When chlorine interstitial (Cl_i) in low-density amorphous InGaZnO4, density 5.53 g/cc (charge -1, as a chloride ion, with Cl bonded to Zn at 2.28 Å, Zn at 2.63 Å) is calculated with r2SCAN (remark: a learned potential made the glass), the highest harmonic wavenumber of the defect's atoms, with the host held is 262 cm-1 and the Bader charge of that Cl is -0.66 e.